| Crystal | Space group | System | Method | Remark | Result |
|---|---|---|---|---|---|
| gaseous PdI⁺ | - | triplet, cation of: palladium monoiodide | B2GP-PLYP-D3(BJ)//ωB97X-D3(BJ) | the singlet is spin-contaminated, so the true gap is probably about twice this; a ground state's spin is unsure | E(singlet) − E(triplet) 0.08 eV |
| B1 magnesium oxide | - | N–B complex (NO–BMg), most favourable atomic arrangement for each defect charge | DFT (r2SCAN) | not checked against measurements | algebraically smallest eigenvalue of P$_{ij}$, the elastic dipole tensor, in the -2 charge state with E$_{F}$ at the valence-band edge (positive if the crystal expands) 10.2 eV; median eigenvalue of P$_{ij}$ for q = -2 and E$_{F}$ = E$_{v}$ (positive = lattice expansion) 19.2 eV; highest elastic dipole principal value for the defect with charge -2, Fermi level at the top of the valence band (expansion positive) 19.2 eV |
| InGaZnO4 (R3m) with Lu on 6.25% of the Zn sites (7.7×10²⁰ cm⁻³) | - | crystal with Ga and Zn in separate layers, periodic array of neutral dopants, at the undoped r2SCAN lattice, no spin-orbit coupling | LAK on r²SCAN geometries | the same calculation in HSE06 missed its lab check | calculated ΔE$_{g}$ on doping (host-like band edges) 0.079 eV |
| unsupported 8-cation-layer (101) slab cleaved from ferroelectric o-Hf$_{0.5}$Zr$_{0.5}$O$_{2}$ (Pca21) | - | c-axis polarization, Hf and Zr occupying alternate planes, 1×2 lateral cell, adsorbed F⁻ on the positive face and F on O sites on the negative face, each at a coverage of 3 per 74 Å² | LDA on r²SCAN+rVV10 geometries | not checked against measurements; includes the effect of the field from its faces' net charge | slab excess energy over the bulk crystal and isolated HF and H$_{2}$O at 0 K, divided by the combined area of both faces 0.980 J/m2; E$_{rel}$ w.r.t. bulk monoclinic P21/c, HF(g) and H$_{2}$O(g) at 0 K 324.7 meV per cation; reaction energy ΔE$_{r}$ of the bare film with HF, releasing H$_{2}$O, per pair of charges placed on the faces (negative if exothermic) -3.294 eV |
| Si(001)-2x1 with a chemisorbed H layer | - | band of the bend of SiH bonded to three Si (4 modes per cell) at the reacting site before the step BH3(g) + H* → BH2* + H2(g) (at a surface Si atom), 2.4 nm² supercell | DFT-PBEsol | not checked against measurements; rough, from few k-points | IR intensity per cell summed over both in-plane directions 1200 km/mol |
| B3 aluminum phosphide | - | Sn incorporated on the P sublattice (SnP), 1×10²⁰ cm⁻³ of defects in the -1 charge state, neglecting phonon-carrier scattering | HSE06 (partly with r²SCAN force constants) + T-matrix and Boltzmann transport | the same calculation in r2SCAN missed its lab check on dopants that give free carriers | lattice thermal conductivity κ$_{L}$ at 300 K in the mass-only approximation for defect scattering 47.6 W m-1 K-1 |
| reaction TaCp(CO)4(g) + 3 Al(CH3)3(g) → Al3Ta(s) + CpH(g) + 5/2 C2H4(g) + 4 CO(g) + 4 CH4(g) | - | - | ωB97M(2) with measured sublimation enthalpies and rev-vdW-DF2's formation energy of the solid | the same calculation in ωB97M-V missed its lab check | reaction enthalpy at 298 K 2.04 eV |
| O interstitial solute at the Sigma 3 (111) symmetric tilt grain boundary with [1-10] tilt axis in CsCl-type RuAl | - | site of lowest segregation energy, one solute atom per 0.62 nm² | DFT (r2SCAN) | - | d$_{min}$(O-Al) at the O solute 1.88 Å; d$_{min}$(O-Ru) at the O solute 2.32 Å; Bader charge on the O solute atom -1.57 e; μ$_{Hirshfeld}$(O solute) 0.00 Bohr magnetons; atomic volume of the O solute (Voronoi) 10.2 Å³ |
| single Ru adatom on the Cu_0.75Co_0.25 top layer of Cu(100) | - | - | transition-state theory on PBEsol | not checked against measurements; a lower route may have been missed; the added element's arrangement is assumed | rate constant k$_{hop}$(25 °C) per path, easiest direction 2e-14 s⁻¹; rate constant k$_{hop}$(100 °C) per path, easiest direction 4e-09 s⁻¹; rate constant k$_{hop}$(250 °C) per path, easiest direction 0.0043 s⁻¹; rate constant k$_{hop}$(400 °C) per path, easiest direction 9.4 s⁻¹ |
| wurtzite aluminum nitride | P6$_{3}$mc, #186 | Sb incorporated on the Al sublattice (SbAl), defect charge -2, conc. 1E20 cm-3, w/o free-carrier scattering, directional avg. | PBEsol (partly with r²SCAN force constants) + T-matrix and Boltzmann transport | the same calculation in r2SCAN missed its lab check on dopants that give free carriers; the defect's scattering is probably a little low; from a small supercell, whose images affect the defect strongly | κ$_{lat}$(200 K) 90.3 W m-1 K-1; κ$_{lat}$(400 K) 62.5 W m-1 K-1; κ$_{lat}$(600 K) 49.3 W m-1 K-1 |
| gas-phase dissociative ionization e⁻ + MoCl4(NCMe) → MoCl3(NCMe)⁺ + Cl + 2 e⁻ | - | NCMe: acetonitrile | PBE0-D3(BJ)//ωB97X-D3(BJ) | not checked against measurements | thermochemical threshold at 0 K 10.30 eV |
| orthorhombic palladium monosilicide | - | - | DFT-PBEsol | not checked against measurements | specific Sharvin conductance, (111) plane 0.553 ×10¹⁵ S/m²; direction-averaged specific Sharvin conductance 0.545 ×10¹⁵ S/m² |
| NH$_{2}$NH/Ru(0001) with 1.9 acac nm⁻² preadsorbed | - | 1.59 nm² cell, acac: acetylacetonate | rev-vdW-DF2 | - | q$_{Bader}$(ads) -0.25 e; adsorption-induced work function shift Δφ -0.21 eV; harmonic ν$_{max}$ of the adsorbate 3333 1/cm |
| bond scission of adsorbed CH$_{2}$CHCH$_{2}$O that gives CHCHCH$_{2}$O* and H* on cobalt (0001) | - | - | rev-vdW-DF2 | - | breaking C-H bond distance at the TS 1.69 Å; imaginary frequency of the transition state (magnitude, rigid slab) 763 1/cm; q$_{ads}$(TS), net Bader charge -1.04 e; ΔE$_{ZPE}$‡ for the forward reaction -0.16 eV |
| gaseous SbH2(NHMe) | - | name: dihydrido(methylamido)antimony | ωB97M-V//ωB97X-D3(BJ) | not checked against measurements; the ion is at best metastable | adiabatic electron affinity (AEA) -0.35 eV; anion vertical detachment energy 0.74 eV |
| amorphous Ga2O3 | - | Ga atom (with a share of the trapped electrons; neighbours O at 1.90 and 1.95 Å; H at 1.68 Å; nearest metal Ga at 2.47 Å; 1.2 Å from the defect) at an O vacancy holding one H (charge -1; as H on metal; the missing O was bonded to 4 Ga; nearest metals Ga at 1.2 Å, Ga at 1.5 Å, Ga at 3.2 Å, Ga at 3.4 Å and Ga at 3.4 Å) | DFT (r2SCAN) | not checked against measurements; a learned potential made the glass; metals trap two of the electrons, and in HSE06 such forms are almost never as stable as charge +1; without the cell's charged background, about 0.2 eV higher per unit of positive charge; with the core hole its sign may differ | initial-state gallium 1s core-electron binding energy minus its mean value in the film without defects 0.54 eV; change in the atom's initial-state Ga 1s binding energy on introducing the defect 0.63 eV |
| isolated neutral C–Ru atom pair | - | spin treatment: unrestricted, state: lowest found | scalar-relativistic r²SCAN | - | expectation value of S² at a separation of 0.15 Å 2.00; expectation value of S² at a separation of 0.2 Å 0.00; expectation value of S² at a separation of 0.25 Å 0.00; expectation value of S² at a separation of 0.3 Å 0.00; expectation value of S² at a separation of 0.35 Å 0.00; expectation value of S² at a separation of 0.4 Å 0.00 |
| InTaSe2 | P-6m2 | r2SCAN structure | PBEsol + Boltzmann transport with a constant mean free path | the same calculation in r2SCAN missed its lab check; the lattice has imaginary phonons at 295 K in one or more functionals | Hall carrier density at 295 K from the absolute value of the average Hall coefficient 1.27 ×10²² cm⁻³; μ$_{H}$/λ at 295 K (mean free path λ in nm) 2.10 cm²/(V s) |
| Mo substituting for Si at the coincidence interface of tetragonal MoSi2(110) with Ru(0001) | - | substituting on the most open Si site, one antisite atom per 1.24 nm², matched at 7:19 surface cells, rotated by 4.2°, Ru strained by 1.6% and 1.3% | DFT (r2SCAN) | not checked against measurements; an idealized interface, with no sites tried inside the Ru | segregation energy relative to a substitutional site in bulk MoSi$_{2}$ (negative = favorable segregation) -2.69 eV |
| indium gallium zinc oxide (ZnInGaO$_{4}$) | R3m, #160 | Pb incorporated on the Zn sublattice (PbZn) | r²SCAN with HSE06 band edges | a further charge may be stable | highest stable charge q 2 e; q$_{min}$ (lowest stable charge state) 0.00 e |
| gaseous AgCl(OH2) | - | - | PBE0-D3(BJ) | - | d(Ag-Cl), centre to ligand 2.271 Å; d(Ag-O), centre to ligand 2.218 Å; partial charge on the central Ag from IAO population analysis 0.55 e; Bader charge of the central Ag atom 0.51 e |
| first transition state in the aqueous cleavage of the Si-C bond of Si(OH)3-CH3 (a cluster model of a low-k organosilicate) by F⁻ with NH4⁺ | - | 3 further explicit waters, etchant at 1 mol/L, its parts already together, associative path; at this point: Si-F forms | B3LYP-D4/C-PCM | - | r(Si–C_leaving) 1.856 Å; modulus of the imaginary frequency ω$_{i}$ 163 1/cm; internuclear distance of the nascent Si–F bond 2.277 Å; angle θ between the incipient bond and the bond to the leaving group (LG) 85 ° |
| non-crystalline In–Ga–Zn oxide with [In]:[Ga]:[Zn] = 3:1:1 | - | Ga atom (neighbours O at 1.84, 1.88 and 1.89 Å; H at 1.59 Å; nearest metal Ga at 2.88 Å; 1.59 Å from the defect) at an O vacancy holding one H (charge -1; as H on metal; the missing O was bonded to 2 In and 1 Ga; nearest metals Ga at 1.9 Å, In at 2.2 Å, In at 2.5 Å, In at 3.5 Å and In at 3.7 Å) | r²SCAN ΔSCF | not checked against measurements; a learned potential made the glass; it may ionize in a larger cell; metals trap two of the electrons, and in HSE06 such forms are almost never as stable as charge +1; without the cell's charged background, about 0.2 eV higher per unit of positive charge | ΔBE(Ga 2p) relative to the Ga mean in the defect-free film 0.10 eV |
| CpH adsorbed on Al-terminated θ-CuAl2(001) | - | - | rev-vdW-DF2 | - | closest C(ads)–Al(surf) contact 2.06 Å; max. C-C bond length (adsorbate) 1.54 Å |
| hafnium oxide (HfO$_{2}$) | Pca2$_{1}$, #29 | N incorporated on the O sublattice (NO), most favourable atomic arrangement for each defect charge | hybrid DFT (HSE06) | not checked against measurements | algebraically smallest eigenvalue of P$_{ij}$, the elastic dipole tensor, in the +1 charge state with E$_{F}$ at the valence-band edge (positive if the crystal expands) 1.0 eV; median eigenvalue of P$_{ij}$ for q = +1 and E$_{F}$ = E$_{v}$ (positive = lattice expansion) 8.1 eV; highest elastic dipole principal value for the defect with charge +1, Fermi level at the top of the valence band (expansion positive) 11.3 eV |
| polar Pca2₁ HfO$_{2}$ with cation-site Nb and anion-site N fractions of 6.25% and 3.12% respectively | - | relaxed lattice parameters and positions (zero stress), one Hf$_{30}$Nb$_{2}$O$_{62}$N$_{2}$ SQS, no configurational averaging | r²SCAN+rVV10 | - | direction-averaged clamped-strain static permittivity 22.3; static relative permittivity ε$_{r}$ along the long axis a at constant strain 19.3; static dielectric constant along b at fixed strain 24.2; static dielectric constant along the polar c axis at fixed strain 23.4 |
| α-Al2O3 | R-3c | Pb on Al's site, charge +1 | DFT (r2SCAN) | - | Pb–O interatomic distance (3 closest O neighbours) 2.03 Å; harmonic lead–oxygen stretch constant for the 3 closest oxygen atoms 16.5 eV/Å²; lead–oxygen separation for the 4th to 6th closest neighbouring oxygen atoms 2.19 Å; Pb–O stretching force constant for the 4th to 6th nearest O atoms 6.8 eV/Å² |
| non-crystalline In–Ga–Zn oxide with [In]:[Ga]:[Zn] = 10:1:1 | - | O atom (bonded to 3 In; to 3 In and 1 Zn without the defect; 4.00 Å from the defect) at interstitial H (charge +1; as a hydroxyl; nearest metals Ga at 2.4 Å, In at 2.6 Å, In at 2.9 Å, In at 3.1 Å and In at 3.3 Å) | DFT (r2SCAN) | such values missed their lab check; a learned potential made the glass; includes a lasting rearrangement of the glass | ¹⁷O quadrupole coupling constant (C_Q) 3.23 MHz; asymmetry parameter η of the electric field gradient tensor 0.07 |
| orthorhombic antipolar ZrO$_{2}$ (space group No. 61, Pbca) containing magnesium on 3.12% of its cation sites and charge-balancing oxygen vacancies on 1.56% of its O sites | - | relaxed lattice parameters and positions (zero stress), one Zr$_{31}$MgO$_{63}$ SQS, no configurational averaging | HSE06 on r²SCAN+rVV10 geometries | not checked against measurements | energy difference from the polar Pca2_1 phase, E − E(Pca2_1) -4.5 meV per formula unit |
| Mo self-diffusion along the coincidence interface of Mo(110) with Ti(0001) | - | 15:14 coincidence cell, rotation angle 0.4°, Ti strained by 1.4% and -0.6% | DFT (r2SCAN) | this method missed its lab check; an idealized interface; metastable, as the host can rebuild around the defect | VFE of Mo 2.75 eV |
| a-Ga-Zn-O (cation ratio Ga:Zn = 1:2) | - | Zn atom (neighbours O at 1.95, 2.01, 2.06, 2.09 and 2.30 Å; nearest metal Zn at 2.81 Å; 7.2 Å from the defect) at an O vacancy holding one H (charge 0; as H on metal; the missing O was bonded to 4 Zn; nearest metals Zn at 1.7 Å, Zn at 2.0 Å, Zn at 2.3 Å, Zn at 2.7 Å and Zn at 3.2 Å) | DFT (r2SCAN) | not checked against measurements; a learned potential made the glass; it may ionize in a larger cell; the isotropic part lacks core polarization; this form is never the stable one in HSE06 | a$_{iso}$(⁶⁷Zn) 14.8 MHz; ⁶⁷Zn hyperfine principal value (smallest in magnitude) 14.2 MHz; ⁶⁷Zn hyperfine principal value (intermediate in magnitude) 14.4 MHz; ⁶⁷Zn hyperfine coupling A$_{zz}$ (largest-magnitude principal value) 15.9 MHz |
| gas-phase reaction Ru(acac)2(CO) + SiH3OH → RuH(OSiH3)(acac)2(CO) | - | second reactant: a molecular model of a lone silanol, in its smallest model; surface modeled: silica; acac: acetylacetonate | PBE0-D3(BJ)//ωB97X-D3(BJ) | not checked against measurements; the product's new H bridges the metal and a ligand's carbon; a species has a lower, rearranged form | ΔH of reaction at 298 K 88.3 kJ mol⁻¹ |